B diffusion along the coincidence interface between Ru (0001) and the Ti-terminated (111) face of TiN (near-coincidence 16:13 cell, rotated through 13.9°, TiN layer under 0.3% and 0.3% in-plane strain) was studied in GGA-PBEsol (remark: the same calculation in r2SCAN missed its lab check; an idealized interface), where its segregation energy from its most stable site in bulk Ru (negative if bound) equals -1.14 eV.

Within RPBE, Co diffusion along the symmetric tilt grain boundary of hcp Ru with boundary plane (20-21) and tilt axis [1-210] (remark: the same calculation in r2SCAN missed its lab check) is found to have a segregation energy from its most stable site in bulk Ru (negative if bound) of -0.28 eV.

Within GGA-PBEsol, Ti diffusion along the coincidence interface of Ru(0001) with Ta-terminated WC-type TaN(0001) (near-coincidence 16:13 cell, rotated through 13.9°, TaN layer under 2.2% and 2.2% in-plane strain) (remark: the same calculation in r2SCAN missed its lab check; an idealized interface) is found to have a segregation energy from its most stable site in bulk Ru (negative if bound) of -0.21 eV.